## MnRu2Sb in Fm-3m
optB86b-vdW+SOC results
magnetic moment: 1.01 μB per atom

## strontium oxide SrO4 in C2/c, no. 15
SevenNet-0 (machine-learned potential) results
remark: doubtful: it relaxed to a cell whose proportions differ from the given one's by over 8%
lowest optical-branch frequency at the BZ center (negative for an imaginary mode): 13.26 cm-1

## silver aluminum oxide AgAlO2 in Pna21, no. 33
GGA-PBEsol results
lowest optical-branch frequency at the BZ center (negative for an imaginary mode): 46.20 cm-1

## Ag2CdGeSeTe3 in Cm
MACE-MPA-0 (machine-learned potential) results
compression modulus: 35 GPa

## Rb3NbSeTe3 in R3m, no. 160, -2.4% equibiaxial strain in (0001)
GGA-PBEsol results
remark: without LO-TO splitting
maximum zone-center phonon frequency (no LO-TO splitting): 314 cm-1

## B2 PtAl
PET-OMAD-S (machine-learned potential) results
V/N: 14.3 Å³/atom

## barium palladium arsenide BaPdAs in P-6m2, no. 187
r²SCAN results
lattice parameter along the a axis: 4.363 Å
cell length c: 4.769 Å
density: 6.731 g/cc
mean nearest-neighbour distance: 2.835 Å

## W-Ru compound WRu3 in Pmm2, no. 25
DFT-LDA results
mean density of states in a window of roughly ±0.2 eV centred on EF: 0.865 states/eV per atom
average Fermi velocity: 4.490 10⁵ m/s